At the PBE level, intermetallic Sm₃CoPt₂In₃ in P6̄ shows an a-axis lattice constant of 7.617 Å and a length of lattice vector c of 3.992 Å.

According to LDA, intermetallic Pd₂AuAg in Fm3̄m (remark: without LO-TO splitting) has a highest phonon wavenumber at q = 0 (without LO–TO splitting) of 192 1/cm.

According to revPBE+D3(BJ), alpha-SnO in P4/nmm has an average DOS within approximately ±0.2 eV of the Fermi level of 0.041 states/eV per atom.

According to PBE+D3(BJ), WMoS2Se2 in P-6m2 (-2% uniaxial strain along [1-100]) has a strain energy of 5.000 meV atom⁻¹ and a uniaxial stress σ (positive in tension) of -4.378 GPa.